First-principles data

Task: estimate the r²SCAN+SOC result for Hf5 Nb1 Rh4 (P4/mmm) (remark: doubtful: it includes the strain energy of another functional's geometry).
Answer: formation energy -0.7 eV per atom

Q: What does rev-vdW-DF2 give for a free-standing 2D crystal of Pt2 Se6 Sn1 (P-31m) (1 layer)?
A: The formation energy is -0.3 eV per atom.

Q: What does mBEEF give for MgCdZnTe3 (Cm) (remark: doubtful: it includes the strain energy of another functional's geometry)?
A: The formation energy is -0.7 eV per atom.

Task: estimate the SevenNet-l3i5+D3(BJ) (machine-learned potential) result for Lu1 O6 Sc1 Y2 (P21/c).
Answer: formation energy -3.6 eV per atom

Task: estimate the r2SCAN meta-GGA result for As2 Ga6 N1 P1 Sb2 (Pm).
Answer: formation energy -0.2 eV per atom

Q: What does r2SCAN meta-GGA give for Sc2Ag2Ti2Se5S3 (Cm)?
A: The formation energy is -1.3 eV per atom.

Task: estimate the DFT-LDA result for CuSe2 (P63/mmc) (remark: doubtful: it includes the strain energy of another functional's geometry).
Answer: formation energy -0.1 eV per atom
As measured, CuSe2 (phase not stated) has a formation enthalpy of -10.3 kcal/mol, or -0.149 eV/atom (298 K).

Task: estimate the r2SCAN meta-GGA result for Mg1 Rh2 Ta1 (P4/mmm) (remark: doubtful: it includes the strain energy of another functional's geometry).
Answer: formation energy -0.6 eV per atom

Task: estimate the DFT (PBEsol) result for Bi2 Ti1 Zr6 (P-62m).
Answer: formation energy -0.3 eV per atom

Task: estimate the PET-OMat-S (machine-learned potential) result for CoPtSe4 (P1) (remark: doubtful: it includes the strain energy of another functional's geometry).
Answer: formation energy -0.3 eV per atom

Task: estimate the r2SCAN meta-GGA result for Al1 Co5 Ga4 (P4/mmm) (remark: doubtful: it includes the strain energy of another functional's geometry).
Answer: formation energy -0.3 eV per atom

Task: estimate the DFT (PBEsol) result for Sr2Pd4As3 (I-4m2).
Answer: formation energy -0.8 eV per atom

Task: estimate the r2SCAN meta-GGA result for Cs1 H1 Se1 (R3m).
Answer: formation energy -0.9 eV per atom
In experiments on Cs1 H1 Se1 (Pm-3m), the formation enthalpy is -36.7 kcal/mol (298 K).

Q: What does TM give for Mg4 Ni1 Rh1 (I422) (remark: doubtful: it includes the strain energy of another functional's geometry)?
A: The formation energy is -0.2 eV per atom.

Task: estimate the r2SCAN meta-GGA result for Ga1 Ge5 La2 Pt2 (Amm2).
Answer: formation energy -0.8 eV per atom

Q: What does MACE-MPA-0 (machine-learned potential) give for BaAuO2 (P63/mmc)?
A: The formation energy is -1.5 eV per atom.

Q: What does DFT (PBEsol) give for Co7 Cu1 (Imm2)?
A: The formation energy is 0.1 eV per atom.

Q: What does DFT (PBEsol) give for Ge1 In2 S1 Te2 (P3m1)?
A: The formation energy is -0.2 eV per atom.

Q: What does N12 give for Y3AgCu2 (P4/mmm) (remark: doubtful: it includes the strain energy of another functional's geometry)?
A: The formation energy is -0.2 eV per atom.

Q: What does r2SCAN meta-GGA give for Ba2 Ge2 Mg6 Si1 (Amm2)?
A: The formation energy is -0.4 eV per atom.

Task: estimate the WC result for Bi1 Ga1 Sb1 Ti3 Zr3 (P-6) (remark: doubtful: it includes the strain energy of another functional's geometry).
Answer: formation energy -0.6 eV per atom

Task: estimate the LAK result for Cu2AlGaO4 (Imm2) (remark: doubtful: it includes the strain energy of another functional's geometry).
Answer: formation energy -2.0 eV per atom

Q: What does HSE06 hybrid DFT give for Rb4Au2O (C2/m)?
A: The formation energy is -0.5 eV per atom.

Task: estimate the r2SCAN meta-GGA result for Mg3HfAu4 (P4/mmm).
Answer: formation energy -0.6 eV per atom

Task: estimate the r2SCAN meta-GGA result for Zr3IrNi2Zn3 (P-62m).
Answer: formation energy -0.5 eV per atom

Task: estimate the r2SCAN meta-GGA result for Zr6IrBi2 (P-62m).
Answer: formation energy -0.6 eV per atom

Q: What does DFT-LDA give for Au8 Cu1 Ti1 (C2/m) (remark: doubtful: it includes the strain energy of another functional's geometry)?
A: The formation energy is -0.1 eV per atom.

Task: estimate the DFT (PBEsol) result for Mo2BC (Cmcm).
Answer: formation energy -0.3 eV per atom

Q: What does HSE06 hybrid DFT give for B3AlNAsP2 (Pm)?
A: The formation energy is -0.4 eV per atom.

Q: What does TM give for Cd2 Hg6 S3 Se1 Te4 (Pm) (remark: doubtful: it includes the strain energy of another functional's geometry)?
A: The formation energy is -0.2 eV per atom.

Q: What does r2SCAN meta-GGA give for Ba1 Cu1 O3 Sr1 (C2/c)?
A: The formation energy is -2.3 eV per atom.

Q: What does WC give for FeSi-type OsSi (P213) (remark: doubtful: it includes the strain energy of another functional's geometry)?
A: The formation energy is -0.4 eV per atom.
Experiment gives it a formation enthalpy of -65.2 kJ/mol (298 K).